Calculated properties

| Crystal | System | Theory | Remark | Result |
|---|---|---|---|---|
| 4H-SiC/SiO2 heterostructure formed on the polar faces (model no. 2) | mean line of the regular Si atoms inside the 4H-SiC in a stack | PBEsol on HSE06 geometries | one small model of the interface; the frozen core made Si's shifts 12% too large in test molecules | standard deviation of per-atom Si 2p shifts in the initial-state approximation 0.13 eV |
| hydrogenated amorphous silicon nitride (SiN:H) with 20% H (modelled as Si44N62H26) | one Kr atom, at one cell's lowest site, centred 2.19 Å from the nearest atom of the undisturbed glass, closest contact Kr to H 2.49 Å | r2SCAN on r2SCAN+rVV10 geometries | not checked against measurements; the glass is a bond-switching model | E(host + dissolved gas) − E(host) − E(free gas) 0.79 eV |